With transition-state theory on HSE06-D3(BJ)//r2SCAN+rVV10 with a ωB97M-V cluster correction, we obtain for the etch step (*Ge)SiH2Cl + HCl(g) → *GeH + SiH2Cl2(g) (HCl breaking the last Si-Ge back bond) on Ge(111) surface with each topmost Ge atom bonded to one H atom (1.25 nm² surface cell) (remark: r2SCAN+rVV10 missed its lab check on barriers) a log10 of the rate of crossing the barrier in s⁻¹ (from the gas at 1 Torr, per free site, 25 °C) of -21.8, a log10 of the rate of crossing the barrier in s⁻¹ (from the gas at 1 Torr, per free site, 250 °C) of -11.4, a log10 of the rate of crossing the barrier in s⁻¹ (from the gas at 1 Torr, per free site, 600 °C) of -5.7, a log10 of the rate constant of crossing the barrier in s⁻¹ (from the adsorbed state, 25 °C) of -15.8 and a log10 of the rate constant of crossing the barrier in s⁻¹ (from the adsorbed state, 250 °C) of -4.2.

Calculations on a Rh interstitial defect in 4H-CSi (space group P6_3mc) (4H polytype, charge +2, spin 1/2, about Cs symmetry, nucleus: Rh with 6 C at 2.16 to 2.32 Å and 5 Si at 2.16 to 2.63 Å, part of the defect and with the most spin) with DD-PBE0 on HSE06 geometries (remark: transition-metal guests' couplings missed their lab check; the orbital term is left out, and may be large) yield an isotropic ¹⁰³Rh hyperfine coupling a of 34.9 MHz and an axial ¹⁰³Rh hyperfine coupling b (A∥ = a + 2b) of -17.8 MHz.

Calculations on the reaction Ti(N(CH3)2)2(NH)Cl* → Ti(N(CH3)2)2(HCl)N* on N/Ti-terminated TiN(100) with harmonic transition-state theory on optB88-vdW//rev-vdW-DF2 (remark: the same calculation in rev-vdW-DF2 missed its lab check on barriers; probably too high; no saddle, and the path may rise further) yield a log10 of the forward rate constant in s⁻¹ (200 °C) of -12.0, a log10 of the forward rate constant in s⁻¹ (300 °C) of -7.1 and a log10 of the forward rate constant in s⁻¹ (400 °C) of -3.7.

Calculations on an O vacancy near the interface of amorphous Al2O3 on single-layer MoS2 (2.1 Å into the amorphous Al2O3 from interface 1, total charge 0, reaction: the O vacancy + H2 → 2 H on its cations) with r2SCAN+rVV10 (remark: one path at one site in one model; may include a change elsewhere in the stack; not checked against measurements) yield a forward barrier of 0.40 eV, a reverse barrier of 1.39 eV and a reaction energy (final less initial state) of -1.00 eV.

Calculations on the band of the Mo-O stretch of O bonded to Mo (one mode per cell) at the reacting site after the step MoO2Cl2 → MoO2Cl* + Cl* on clean (010) surface of the β polymorph of Ga2O3 (cell area 1.4 nm²) with PBEsol (remark: other bonds also changed, which the equation doesn't show; the product may have lower forms) yield a mean length of the stretching bonds of 1.676 Å.

Calculations on OH adsorbed on Mo(321) precovered with 3.6 N(CH3)2 per nm² (1.11 nm² cell) with r2SCAN+rVV10//rev-vdW-DF2 (remark: the same calculation in rev-vdW-DF2 missed its lab check on clean surfaces) yield a formation energy (against H2O(g) and H2(g)) of -1.75 eV and a change in adsorption energy from the clean surface (positive if weaker) of 0.24 eV.

Calculations on the reaction Co* + Cl* + H(Me2amd)(g) → Co(Me2amd)* + HCl(g) (Me2amd = N,N'-dimethylacetamidinate) at the added Co atom (originally bonded to 4 Cl) on CoCl2(10-14) with a single CoCl2 unit added (1.49 nm² surface cell) with r2SCAN+rVV10 (remark: not checked against measurements; another spin state is close in energy) yield a reaction energy of the ligand's uptake of -0.50 eV.

With optB88-vdW//rev-vdW-DF2, we obtain for Al(CH3CH(CH2)CH3)2Cl on Al-terminated NiAl(100) (remark: the same calculation in rev-vdW-DF2 missed its lab check on binding energies) a harmonic free energy of adsorption at 10 Pa (200 °C) of -1.02 eV, a harmonic free energy of adsorption at 10 Pa (300 °C) of -0.72 eV and a harmonic free energy of adsorption at 10 Pa (400 °C) of -0.43 eV.

Calculations on the reaction La-O + H2 → La-H + H-O of one molecule with one La-O bond in amorphous phase of La2O3 (for one 2.31 Å La–O linkage taken as typical, its attacked La having 5 bonds to O and its outgoing O bridging 4 La at 98°, 103° and 124° to the linkage) with r2SCAN+rVV10 (remark: a learned potential made the glass; other bonds change too) yield a zero-point correction to the energy of the molecule beside the bond before it reacts (relative to the free gas and the empty glass) of 0.18 eV.

Calculations on C adatom on Ir(211) precovered with 3.7 CHC per nm² (surface cell area 1.09 nm²) with r2SCAN+rVV10//rev-vdW-DF2 (remark: the same calculation in rev-vdW-DF2 missed its lab check on clean surfaces; the search may have missed a lower arrangement of the layer) yield a formation energy (against CH4(g) and H2(g)) of 1.79 eV and a change in adsorption energy from the clean surface (positive if weaker) of 0.51 eV.

Calculations on the reaction N-AlH2(NMe3)* + NH3 → N-AlH(NH2)(NMe3)* + H2 (co-reactant's ligand exchange; following N-H* + AlH3(NMe3) → N-AlH2(NMe3)* + H2; the grafted Al is bonded to one N and two NH2 of the surface) on (10-10) face of AlN with all outermost Al singly NH2-terminated and all outermost N singly H-terminated (0.93 nm² supercell) with r2SCAN+rVV10 (remark: other bonds change too) yield a length of the new Al-N bond in the product of 1.85 Å.

With r²SCAN, we obtain for a Ge dangling bond with three Ge back-bonds in the near-interface region of Ge(001) covered by HfO2 (0.7 Å into the Ge from interface 2, the lower (001) face of Ge against HfO2, total charge 0, reaction: among the atoms of Ge• + HCl, a step that breaks Ge-Ge, Hf-O and O-H and forms Ge-H and Hf-Cl) (remark: one path at one site in one model; a more direct path may be much lower; the start was held apart, and is no minimum; more than one step, with one saddle converged; not checked against measurements) a forward barrier of 1.90 eV.

With RPBE on rescaled r2SCAN geometries, we obtain for an isolated 1.42 nm thick (001) slab of tetragonal Al3Os2 (space group I4/mmm) (10-atomic-layer slab, Al-terminated on both sides, unrelaxed spacing of 1.26 Å to the subsurface Os layer) a density of states at the Fermi level of 0.251 states/(eV atom).

With RPBE, we obtain for S diffusion along the coincidence interface of Rh(111) with O-terminated α-quartz SiO2(0001) (domain-matched at 13:4 surface unit cells, 13.9° twist, SiO2 carrying strains of -1.5% and -1.5%) (remark: the same calculation in r2SCAN missed its lab check; an idealized interface) an energy of the substitutional S above the most stable state of S there of 0.16 eV, an energy of the pair of substitutional S and a vacancy on Rh sites above the most stable state of S there of 0.00 eV and an energy of the S interstitial or interstitialcy above the most stable state of S there of 1.11 eV.

With RPBE ΔSCF on r2SCAN+rVV10 geometries, we obtain for a C atom (in a molecule with no bond to the surface; bonded to N and 2 C; C-N 1.38 Å, C-C 1.40 to 1.41 Å) of intact adsorbed benzotriazole on 1 ML H(fcc)/Ru(0001) (surface coverage 0.99 nm⁻²) (remark: not checked against measurements; a charge-transfer final state, so the main line may lie higher) a core-level C 1s binding-energy shift (relative to C bonded to N and 2 C in gaseous benzotriazole, 1.38, 1.40 and 1.41 Å from its heavy neighbours, after adding the adsorbate-free surface's work function) of -1.22 eV.

Calculations on the reaction 29/2 ZrSi2(s) + Zr(CH3O)(MeCp)2(CH3)(g) → 1/2 ZrO2(s) + 15 ZrSi(s) + 14 SiC(s) + 10 H2(g) with r2SCAN+rVV10//rev-vdW-DF2 (remark: this method missed its lab check, putting depositions too far uphill) yield an electronic reaction energy of -8.97 eV, a reaction free energy with each gas at 1 bar (200 °C) of -14.75 eV, a reaction free energy with each gas at 1 bar (300 °C) of -15.51 eV and a reaction free energy with each gas at 1 bar (400 °C) of -16.28 eV.

With optB86b-vdW on r2SCAN geometries, we obtain for Sn replacing Ta in tetragonal N3Ta4 (space group I4/mmm) (ordered-vacancy NaCl-type structure, most stable of the symmetry-inequivalent sites) (remark: not checked against measurements) a solution energy (against bulk Sn and bulk Ta) of 4.38 eV.

With PBEsol, we obtain for interstitial Fe in MgO (space group Fm-3m) (in the lowest form on its migration path) (remark: a rival form or path lies close; the supercell may bias an open shell's anisotropy; not checked against measurements) a lowest principal value of the elastic dipole (positive if it expands the crystal) (charge +2, Fermi level at the valence band top) of 15.3 eV, a middle principal value of the elastic dipole (positive if it expands the crystal) (charge +2, Fermi level at the valence band top) of 28.2 eV and a highest principal value of the elastic dipole (positive if it expands the crystal) (charge +2, Fermi level at the valence band top) of 32.0 eV.

Calculations on cleavage on the (10-10) plane of MoP (space group P-6m2) (WC-type structure, cut between atomic planes 1.87 Å apart, with P outermost on one side and Mo on the other) with r²SCAN (remark: r2SCAN probably overstates the clean faces' magnetism) yield a traction (at a rigid opening of 1.05 Å) of 28.0 GPa, a traction (at a rigid opening of 1.4 Å) of 17.0 GPa, a traction (at a rigid opening of 1.9 Å) of 7.23 GPa, a traction (at a rigid opening of 2.6 Å) of 2.34 GPa and a traction (at a rigid opening of 3.6 Å) of 0.56 GPa.

With HSE06 ΔSCF on r2SCAN geometries, we obtain for a Zn atom (neighbours O at 1.91, 2.03 and 2.05 Å; H at 1.67 Å; nearest metal Zn at 2.84 Å; 1.67 Å from the defect) at interstitial H (charge -1; as H on metal; nearest metals Zn at 1.7 Å, In at 2.1 Å, In at 3.0 Å, Zn at 3.3 Å and In at 3.9 Å) in amorphous In-Zn-O with In:Zn = 2:1 (remark: not checked against measurements; a learned potential made the glass; usually not the lowest form at this charge; without the cell's charged background, about 0.2 eV higher per unit of positive charge) a core-level Zn 2p binding-energy shift (relative to its element's mean in the defect-free film) of -0.06 eV.

Calculations on a single Ti adatom at a densely packed step edge of W(110) with transition-state theory on RPBE with r2SCAN+rVV10's prefactor (remark: the same calculation in r2SCAN+rVV10 missed its lab check on barriers) yield a rate per path of hopping along the step's foot (25 °C) of 1200 s⁻¹, a rate per path of hopping along the step's foot (100 °C) of 98000 s⁻¹, a rate per path of hopping along the step's foot (250 °C) of 1.4e+07 s⁻¹ and a rate per path of hopping along the step's foot (400 °C) of 2.2e+08 s⁻¹.

Calculations on the band of the antisymmetric deformation of CH3 bonded to Al (2 modes per cell) at the reacting site after the step AlMe2* → AlMe* + Me* (earlier: AlMe3 monomer dissociates at its bond to Me) on bare amorphous InGaZnO4 (1.2 nm² cell) with PBEsol (remark: not checked against measurements; one small patch, and a learned potential made the glass; the product may have lower forms) yield an infrared intensity (per cell, field normal to the surface) of 2.4 km/mol.

Calculations on the reaction Mo(N(CH3)2)4* → Mo(N(CH3)2)3* + N(CH3)2* on Si-terminated tetragonal MoSi2(112) precovered with 4.8 I per nm² (surface cell area 1.65 nm²) with RPBE//rev-vdW-DF2 (remark: includes a transfer of charge that depends on the cell, and is probably overstated; the surface itself rearranges; the layer rearranges into a higher form than its reference, and a lower one may exist; only an estimate, as no saddle converged) yield an activation barrier from the adsorbed reactant of 3.17 eV.

With PBEsol, we obtain for germanium-doped wurtzite ZnO (4.17% of the cation sites) with 4.17% compensating cation vacancies (stress-free, single Zn44Ge2O48 special quasirandom structure, lowest-barrier path found without constraints for polarization reversal in 48 formula units) (remark: not checked against measurements) a switching barrier of 36.3 meV per formula unit.